{"formula": "Ti-Mo-Al compound TiMoAl6", "sg": "C2/m", "case": "V_Al^× defect (next to 8 Al, 3 Mo and 1 Ti), 24-atom cell, from the pure elements", "xc": "DFT-PBEsol", "defect formation enthalpy ΔHf [eV]": 2.09}
{"formula": "rubidium lutetium selenide RbLuSe2", "sg": "R-3m", "case": "(11-20) face, 4.2 Å film", "xc": "HSE06@PBE", "theoretical minimum direct band gap [eV]": 3.418}
{"formula": "rhombohedral perovskite BiAlO3 (11-20) surface", "case": "5.4 Å film", "xc": "PBE+D4", "conduction band minimum below the vacuum level [eV]": 2.01}
{"formula": "Na2Se2S", "sg": "Cmc2_1", "xc": "PET-OMat-S+D3(BJ) (machine-learned potential)", "bulk modulus B0 [GPa]": 27}
{"formula": "Na4MnN2S", "sg": "P4/mmm", "case": "neutral Na vacancy (10-fold site), 32-atom cell, from the pure elements", "xc": "MS2", "remark": "doubtful: it includes the strain energy of another functional's geometry", "defect formation enthalpy ΔHf [eV]": -1.02}
{"formula": "scandium niobium silicide ScNbSi4", "sg": "F222", "case": "(110) face, 4.2 Å film", "xc": "DFT-PBE", "electron work function [eV]": 3.70}
{"formula": "manganese antimonide Mn2Sb", "sg": "P4/nmm", "case": "(100) face, 7.7 Å film", "xc": "DFT-r2SCAN", "remark": "not the ground state; doubtful: the cells may differ in a second way, such as a distortion that only some of them made, so their differences needn't come from the stated change", "net magnetic moment μ [μ_B/atom]": 2.32}
{"formula": "magnesium oxide MgO", "sg": "Fm-3m", "case": "(001) face, 17.0 Å film", "xc": "HSEsol", "conduction band minimum below the vacuum level [eV]": 1.42, "observed": "MgO (Fm-3m): electron affinity = 1 eV"}
{"formula": "Bi4Sb4S6Te5Se", "sg": "Pm", "xc": "PET-OMat-S+D3(BJ) (machine-learned potential)", "mean atomic volume [Å^3/atom]": 28.2}
{"formula": "L11 NiCu", "xc": "DFT (LDA)", "remark": "doubtful", "mean density of states in a window of roughly ±0.2 eV centred on EF [states/eV per atom]": 0.823}
{"formula": "cadmium zinc telluride CdZnTe2", "sg": "R3m", "case": "(11-20) face, 8.9 Å film", "xc": "DFT-PBEsol", "conduction band minimum below the vacuum level [eV]": 3.67}
{"formula": "Co2Si-type Ni2Ge (001) surface", "case": "14.5 Å film", "xc": "DFT (LDA)", "electron work function [eV]": 4.57}